Computed values

## glassy Si-Zr-La-O (cation ratio Si:Zr:La = 38:36:26)
r2SCAN+rVV10 results
remark: a learned potential made the glass
harmonic lattice specific heat C_V at 100 K: 0.193 J g⁻¹ K⁻¹
harmonic lattice specific heat C_V at 150 K: 0.289 J g⁻¹ K⁻¹
harmonic lattice specific heat C_V at 200 K: 0.363 J g⁻¹ K⁻¹
harmonic lattice specific heat C_V at 250 K: 0.420 J g⁻¹ K⁻¹
harmonic lattice specific heat C_V at 300 K: 0.464 J g⁻¹ K⁻¹
harmonic lattice specific heat C_V at 400 K: 0.525 J g⁻¹ K⁻¹

## glassy Si-La-O (cation ratio Si:La = 63:37)
r2SCAN+rVV10 results
remark: a learned potential made the glass
harmonic lattice specific heat C_V at 500 K: 0.594 J g⁻¹ K⁻¹
harmonic lattice specific heat C_V at 600 K: 0.624 J g⁻¹ K⁻¹

## amorphous Si51Mg49 oxide
r2SCAN+rVV10 results
remark: a learned potential made the glass
harmonic lattice specific heat C_V at 500 K: 1.02 J g⁻¹ K⁻¹
harmonic lattice specific heat C_V at 600 K: 1.08 J g⁻¹ K⁻¹

## melt-quenched amorphous iron-cobalt-boron-phosphorus (51 at.% Fe, 18 at.% Co, 8 at.% B and 23 at.% P)
r²SCAN results
remark: a learned potential made the glass
harmonic lattice specific heat C_V at 100 K: 0.244 J g⁻¹ K⁻¹
harmonic lattice specific heat C_V at 150 K: 0.344 J g⁻¹ K⁻¹
harmonic lattice specific heat C_V at 200 K: 0.404 J g⁻¹ K⁻¹
harmonic lattice specific heat C_V at 250 K: 0.440 J g⁻¹ K⁻¹
harmonic lattice specific heat C_V at 300 K: 0.463 J g⁻¹ K⁻¹
harmonic lattice specific heat C_V at 400 K: 0.489 J g⁻¹ K⁻¹

## glassy Hf-doped Al2O3 (12 cation % Hf)
r2SCAN+rVV10 results
remark: a learned potential made the glass
harmonic lattice specific heat C_V at 100 K: 0.178 J g⁻¹ K⁻¹
harmonic lattice specific heat C_V at 150 K: 0.309 J g⁻¹ K⁻¹
harmonic lattice specific heat C_V at 200 K: 0.425 J g⁻¹ K⁻¹
harmonic lattice specific heat C_V at 250 K: 0.521 J g⁻¹ K⁻¹
harmonic lattice specific heat C_V at 300 K: 0.597 J g⁻¹ K⁻¹
harmonic lattice specific heat C_V at 400 K: 0.701 J g⁻¹ K⁻¹

## glassy ZTO (Sn:Zn = 66:34)
r2SCAN+rVV10 results
remark: a learned potential made the glass
harmonic lattice specific heat C_V at 500 K: 0.469 J g⁻¹ K⁻¹
harmonic lattice specific heat C_V at 600 K: 0.483 J g⁻¹ K⁻¹

## glassy Si35.3O53.1N11.7
r2SCAN+rVV10 results
remark: a learned potential made the glass
harmonic lattice specific heat C_V at 500 K: 0.967 J g⁻¹ K⁻¹
harmonic lattice specific heat C_V at 600 K: 1.03 J g⁻¹ K⁻¹

## glassy germanium-antimony-selenium (23 at.% Ge, 11 at.% Sb and 66 at.% Se)
r2SCAN+rVV10 results
remark: a learned potential made the glass
harmonic lattice specific heat C_V at 100 K: 0.209 J g⁻¹ K⁻¹
harmonic lattice specific heat C_V at 150 K: 0.250 J g⁻¹ K⁻¹
harmonic lattice specific heat C_V at 200 K: 0.270 J g⁻¹ K⁻¹
harmonic lattice specific heat C_V at 250 K: 0.281 J g⁻¹ K⁻¹
harmonic lattice specific heat C_V at 300 K: 0.287 J g⁻¹ K⁻¹
harmonic lattice specific heat C_V at 400 K: 0.294 J g⁻¹ K⁻¹

## amorphous Ca70Zr30
r²SCAN results
remark: a learned potential made the glass; the alloy has partly unmixed
harmonic lattice specific heat C_V at 100 K: 0.351 J g⁻¹ K⁻¹
harmonic lattice specific heat C_V at 150 K: 0.400 J g⁻¹ K⁻¹
harmonic lattice specific heat C_V at 200 K: 0.421 J g⁻¹ K⁻¹
harmonic lattice specific heat C_V at 250 K: 0.431 J g⁻¹ K⁻¹
harmonic lattice specific heat C_V at 300 K: 0.436 J g⁻¹ K⁻¹
harmonic lattice specific heat C_V at 400 K: 0.442 J g⁻¹ K⁻¹

## glassy germanium-tellurium-selenium (24 at.% Ge, 40 at.% Te and 36 at.% Se)
r2SCAN+rVV10 results
remark: a learned potential made the glass
harmonic lattice specific heat C_V at 100 K: 0.190 J g⁻¹ K⁻¹
harmonic lattice specific heat C_V at 150 K: 0.220 J g⁻¹ K⁻¹
harmonic lattice specific heat C_V at 200 K: 0.234 J g⁻¹ K⁻¹
harmonic lattice specific heat C_V at 250 K: 0.242 J g⁻¹ K⁻¹
harmonic lattice specific heat C_V at 300 K: 0.246 J g⁻¹ K⁻¹
harmonic lattice specific heat C_V at 400 K: 0.251 J g⁻¹ K⁻¹

## amorphous Sn28Ga27In27Zn18 oxide
r2SCAN+rVV10 results
remark: a learned potential made the glass
harmonic lattice specific heat C_V at 100 K: 0.178 J g⁻¹ K⁻¹
harmonic lattice specific heat C_V at 150 K: 0.262 J g⁻¹ K⁻¹
harmonic lattice specific heat C_V at 200 K: 0.326 J g⁻¹ K⁻¹
harmonic lattice specific heat C_V at 250 K: 0.374 J g⁻¹ K⁻¹
harmonic lattice specific heat C_V at 300 K: 0.409 J g⁻¹ K⁻¹
harmonic lattice specific heat C_V at 400 K: 0.453 J g⁻¹ K⁻¹

## amorphous Ge8S83Te9
r2SCAN+rVV10 results
remark: a learned potential made the glass
harmonic lattice specific heat C_V at 500 K: 0.542 J g⁻¹ K⁻¹
harmonic lattice specific heat C_V at 600 K: 0.550 J g⁻¹ K⁻¹